Computed values

Q: What does DFT (r2SCAN) give for Al2 Pt1 Ti1 (space group Fm-3m)?
A: The density of states within about 0.2 eV of the Fermi level is 0.443 states/eV per atom, the mean Fermi velocity is 4.363 10⁵ m/s, the spin polarisation near the Fermi level is 81.25 %, the shear modulus (Hill average) is 72.62 GPa, the Young's modulus (Hill average) is 188.2 GPa and the elastic constant C11 is 221.6 GPa.